a-InGaZnO4 at a low density of 5.53 g/cm³, O atom (of a hydroxyl; neighbours Zn at 2.05 Å (which has 3 O), In at 2.14 Å (5 O); H at 0.973 Å; 0.97 Å from the defect) at interstitial H (charge -1; as a hydroxyl; nearest metals Zn at 2.6 Å, In at 2.8 Å, Ga at 2.9 Å, Ga at 2.9 Å and In at 3.1 Å) by DFT (r2SCAN) (remark: not checked against measurements; a learned potential made the glass; it may ionize in a larger cell; metals trap two of the electrons, and in HSE06 such forms are almost never as stable as charge +1; without the cell's charged background, about 0.2 eV higher per unit of positive charge; with the core hole its sign may differ) => initial-state O 1s binding-energy shift (relative to its element's mean in the defect-free film) -0.14 eV, initial-state O 1s binding-energy shift (relative to the same atom without the defect) -0.19 eV